Calculated properties

With r²SCAN-D4/SMD//B3LYP-D4 with no outer waters, we obtain for NH₂OH binding to [Ti(H₂O)₆]³⁺ in water (giving [Ti(NH₂OH)(H₂O)₅]³⁺ + H₂O) (ligand, in any protonation state: hydroxylamine) (remark: the same calculation in ωB97M-V/SMD missed its lab check; the method's mean absolute error on like measurements is 10.1 log units) a log10 of the complex formation constant at 25 °C of 7.9. Calculations on the aqueous equilibrium [Cu(H2O)6]²⁺ + C10H8N2 ⇌ [Cu(C10H8N2)(H2O)4]²⁺ + 2 H2O (ligand, in any protonation state: 2,2′-bipyridine) with ωB97M-V/SMD//B3LYP-D4 with 12 explicit outer waters (remark: this method missed its lab check; the method's mean absolute error on like measurements is 2.5 log units) yield a log10 of the complex formation constant at 25 °C of 12.8 and a standard Gibbs free energy change for the reaction at 25 °C of -73.1 kJ mol⁻¹. Calculations on C₃H₄N₂ binding to [Au(C₃H₄N₂)(H₂O)₃]³⁺ in water (giving [Au(C₃H₄N₂)₂(H₂O)₂]³⁺ + H₂O) (ligand, in any protonation state: pyrazole) with PBE0-D3(BJ)/SMD//B3LYP-D4 with 12 explicit outer waters (remark: the same calculation in ωB97M-V/SMD missed its lab check; the method's mean absolute error on like measurements is 3.3 log units) yield a log10 of the complex formation constant at 25 °C of 9.1. With ωB97M-V/SMD//B3LYP-D4 with 12 explicit outer waters, we obtain for the reaction of [Pd(C₂H₇NO)(H₂O)₂]²⁺ with C₂H₇NO in water to give [Pd(C₂H₇NO)₂]²⁺ and 2 H₂O (ligand, in any protonation state: ethanolamine) (remark: this method missed its lab check; the method's mean absolute error on like measurements is 2.5 log units) a log10 of the complex formation constant at 25 °C of 11.2 and a standard Gibbs free energy change for the reaction at 25 °C of -63.8 kJ mol⁻¹. Calculations on the aqueous equilibrium [Au(H2O)2]⁺ + C10H12N2O8⁴⁻ ⇌ [Au(C10H13N2O8)(OH)]³⁻ + H2O (ligand, in any protonation state: ethylenediaminetetraacetate) with LC-ωPBE-D3(BJ)/SMD//B3LYP-D4 with no outer waters (remark: the same calculation in ωB97M-V/SMD missed its lab check; the method's mean absolute error on like measurements is 10.4 log units) yield a log10 of the complex formation constant at 25 °C of 21.2. With ωB97M-V/SMD//B3LYP-D4 with no outer waters, we obtain for the aqueous equilibrium [Pd(H2O)4]²⁺ + C10H12N2O8⁴⁻ ⇌ [Pd(C10H12N2O8)]²⁻ + 4 H2O (ligand, in any protonation state: ethylenediaminetetraacetate) (remark: this method missed its lab check; the method's mean absolute error on like measurements is 9.3 log units) a log10 of the complex formation constant at 25 °C of 54.1 and a standard Gibbs free energy change for the reaction at 25 °C of -308.9 kJ mol⁻¹. Calculations on ligand substitution in water (C₄H₄O₅²⁻ + [Ce(H₂O)₈]³⁺ ⇌ [Ce(C₄H₄O₅)(H₂O)₆]⁺ + 2 H₂O) (ligand, in any protonation state: L-malate) with r²SCAN-D4/SMD//B3LYP-D4 with 12 explicit outer waters (remark: the same calculation in ωB97M-V/SMD missed its lab check; the method's mean absolute error on like measurements is 2.9 log units; Ce's f orbital was held fixed, which can move it by several kJ/mol) yield a log10 of the complex formation constant at 25 °C of 10.9. Calculations on the conversion of aqueous [Au(C₂H₅NO₂)(OH)(H₂O)₂]²⁺ to [Au(C₂H₄NO₂)₂]⁺ with uptake of one C₂H₄NO₂⁻ and loss of 3 H₂O (ligand, in any protonation state: glycinate) with ωB97M-V/SMD//B3LYP-D4 with 12 explicit outer waters (remark: this method missed its lab check; the method's mean absolute error on like measurements is 2.5 log units; a structure keeps a stray imaginary mode) yield a log10 of the complex formation constant at 25 °C of 16.1 and a standard Gibbs free energy change for the reaction at 25 °C of -91.9 kJ mol⁻¹. With DLPNO-CCSD(T)/CBS//B3LYP-D4 plus ωB97M-V/SMD solvation with no outer waters, we obtain for the complexation equilibrium [Au(CH₃N₅)(OH)(H₂O)₂]²⁺ + CH₂N₅⁻ ⇌ [Au(CH₃N₅)₂(OH)₂]⁺ + H₂O in water (ligand, in any protonation state: 5-aminotetrazolate) (remark: the same calculation in ωB97M-V/SMD missed its lab check; the method's mean absolute error on like measurements is 9.5 log units) a log10 of the complex formation constant at 25 °C of 24.8. With ωB97M-V/SMD//B3LYP-D4 with no outer waters, we obtain for the reaction of [Ru(C₂H₈N₂)(H₂O)₄]²⁺ with C₂H₈N₂ in water to give [Ru(C₂H₈N₂)₂(H₂O)₂]²⁺ and 2 H₂O (ligand, in any protonation state: ethylenediamine) (remark: this method missed its lab check; the method's mean absolute error on like measurements is 9.3 log units) a log10 of the complex formation constant at 25 °C of 20.2 and a standard Gibbs free energy change for the reaction at 25 °C of -115.6 kJ mol⁻¹. Calculations on the aqueous-phase reaction of [Fe(CH₂N₅)(H₂O)₅]⁺ with CH₂N₅⁻ giving [Fe(CH₂N₅)₂(H₂O)₄] + H₂O (ligand, in any protonation state: 5-aminotetrazolate) with r²SCAN-D4/SMD//B3LYP-D4 with 12 explicit outer waters (remark: the same calculation in ωB97M-V/SMD missed its lab check; the method's mean absolute error on like measurements is 2.9 log units) yield a log10 of the complex formation constant at 25 °C of -0.7. With ωB97M-V/SMD//B3LYP-D4 with no outer waters, we obtain for [Au(C₂H₃N₃)(H₂O)]⁺(aq) + C₂H₃N₃(aq) ⇌ [Au(C₂H₃N₃)₂]⁺(aq) + H₂O (ligand, in any protonation state: 1,2,4-triazole) (remark: this method missed its lab check; the method's mean absolute error on like measurements is 9.3 log units) a log10 of the complex formation constant at 25 °C of 8.0 and a standard Gibbs free energy change for the reaction at 25 °C of -45.6 kJ mol⁻¹. With PBE0-D3(BJ)/SMD//B3LYP-D4 with no outer waters, we obtain for the reaction [Cu(H₂O)₆]²⁺ + C₈H₄O₄²⁻ ⇌ [Cu(C₈H₄O₄)(H₂O)₅] + H₂O in aqueous solution (ligand, in any protonation state: phthalate) (remark: the same calculation in ωB97M-V/SMD missed its lab check; the method's mean absolute error on like measurements is 10.0 log units) a log10 of the complex formation constant at 25 °C of 14.7. With r²SCAN-D4/SMD//B3LYP-D4 with 12 explicit outer waters, we obtain for [Ce(H₂O)₈]³⁺(aq) + CO₃²⁻(aq) ⇌ [Ce(CO₃)(H₂O)₇]⁺(aq) + H₂O (ligand, in any protonation state: carbonate) (remark: the same calculation in ωB97M-V/SMD missed its lab check; the method's mean absolute error on like measurements is 2.9 log units; Ce's f orbital was held fixed, which can move it by several kJ/mol) a log10 of the complex formation constant at 25 °C of 10.8. With LC-ωPBE-D3(BJ)/SMD//B3LYP-D4 with no outer waters, we obtain for the aqueous equilibrium [Pt(SO4)(H2O)3] + SO4²⁻ ⇌ [Pt(SO4)2(H2O)2]²⁻ + H2O (ligand, in any protonation state: sulfate) (remark: the same calculation in ωB97M-V/SMD missed its lab check; the method's mean absolute error on like measurements is 10.4 log units) a log10 of the complex formation constant at 25 °C of 10.5. Calculations on C₆H₄NO₂⁻ binding to [Ce(H₂O)₈]³⁺ in water (giving [Ce(C₆H₄NO₂)(H₂O)₇]²⁺ + H₂O) (ligand, in any protonation state: picolinate) with PBE0-D3(BJ)/SMD//B3LYP-D4 with no outer waters (remark: the same calculation in ωB97M-V/SMD missed its lab check; the method's mean absolute error on like measurements is 10.0 log units) yield a log10 of the complex formation constant at 25 °C of 8.1. Calculations on the stepwise complex formation equilibrium [CeF₃(H₂O)₄] + F⁻ ⇌ [CeF₄(H₂O)₃]⁻ + H₂O in aqueous medium with ωB97M-V/SMD//B3LYP-D4 with 12 explicit outer waters (remark: this method missed its lab check; the method's mean absolute error on like measurements is 2.5 log units) yield a log10 of the complex formation constant at 25 °C of -0.4 and a standard Gibbs free energy change for the reaction at 25 °C of 2.6 kJ mol⁻¹. Calculations on the complexation equilibrium [Co(CH₂N₅)(H₂O)₅]²⁺ + CH₂N₅⁻ ⇌ [Co(CH₂N₅)(CH₃N₅)(OH)(H₂O)₃]⁺ + H₂O in water (ligand, in any protonation state: 5-aminotetrazolate) with ωB97M-V/SMD//B3LYP-D4 with no outer waters (remark: this method missed its lab check; the method's mean absolute error on like measurements is 9.3 log units; a ligand is largely a radical, so the oxidation state is only formal) yield a log10 of the complex formation constant at 25 °C of 5.1 and a standard Gibbs free energy change for the reaction at 25 °C of -28.9 kJ mol⁻¹. Calculations on the formation of [Pd(C₃H₄N₂)₂(H₂O)₂]²⁺ from [Pd(C₃H₄N₂)(H₂O)₃]²⁺ and C₃H₄N₂ in aqueous solution with release of H₂O (ligand, in any protonation state: imidazole) with ωB97M-V/SMD//B3LYP-D4 with 12 explicit outer waters plus a DLPNO-CCSD(T) correction found without them (remark: the same calculation in ωB97M-V/SMD missed its lab check; the method's mean absolute error on like measurements is 2.3 log units; a structure keeps a stray imaginary mode) yield a log10 of the complex formation constant at 25 °C of 10.7. With ωB97M-V/SMD//B3LYP-D4 with 12 explicit outer waters plus a DLPNO-CCSD(T) correction found without them, we obtain for the aqueous complexation of the [Cu(H₂O)₄]⁺ cation by the C₉H₆NO⁻ anion to produce [Cu(C₉H₆NO)(H₂O)] + 3 H₂O (ligand, in any protonation state: 8-hydroxyquinolinate) (remark: the same calculation in ωB97M-V/SMD missed its lab check; the method's mean absolute error on like measurements is 2.3 log units) a log10 of the complex formation constant at 25 °C of 11.1. With PBE0-D3(BJ)/SMD//B3LYP-D4 with 12 explicit outer waters, we obtain for NH₃ binding to [Rh(NH₃)(H₂O)₅]³⁺ in water (giving [Rh(NH₃)₂(H₂O)₄]³⁺ + H₂O) (remark: the same calculation in ωB97M-V/SMD missed its lab check; the method's mean absolute error on like measurements is 3.3 log units) a log10 of the complex formation constant at 25 °C of 10.0. Calculations on the aqueous-phase reaction of [Ga(C₂H₃O₂)₂(H₂O)₄]⁺ with C₂H₃O₂⁻ giving [Ga(C₂H₃O₂)₃(H₂O)₃] + H₂O (ligand, in any protonation state: acetate) with ωB97M-V/SMD//B3LYP-D4 with no outer waters (remark: this method missed its lab check; the method's mean absolute error on like measurements is 9.3 log units) yield a log10 of the complex formation constant at 25 °C of 9.5 and a standard Gibbs free energy change for the reaction at 25 °C of -54.0 kJ mol⁻¹. Calculations on the aqueous equilibrium [Cu(NO3)2(H2O)4] + NO3⁻ ⇌ [Cu(NO3)3(H2O)3]⁻ + H2O (ligand, in any protonation state: nitrate) with ωB97M-V/SMD//B3LYP-D4 with 12 explicit outer waters (remark: this method missed its lab check; the method's mean absolute error on like measurements is 2.5 log units) yield a log10 of the complex formation constant at 25 °C of 0.7 and a standard Gibbs free energy change for the reaction at 25 °C of -3.8 kJ mol⁻¹. With ωB97M-V/SMD//B3LYP-D4 with no outer waters, we obtain for the reaction [Mn(H₂O)₆]³⁺ + C₅H₇O₂⁻ ⇌ [Mn(C₅H₇O₂)(H₂O)₄]²⁺ + 2 H₂O in aqueous solution (ligand, in any protonation state: acetylacetonate) (remark: this method missed its lab check; the method's mean absolute error on like measurements is 9.3 log units) a log10 of the complex formation constant at 25 °C of 33.0 and a standard Gibbs free energy change for the reaction at 25 °C of -188.6 kJ mol⁻¹.